DFT results

[HSE06 (relaxed in HSE06)] interstitial H in loosely packed, low-density amorphous InGaZnO₄ (4.75 g/cm³), site average (remark: a learned potential made the glass; not checked against measurements; the RPA puts such levels lower in energy): depth of the (+1/-1) level below the conduction band edge with only the hydride included in charge state -1 = -0.54 eV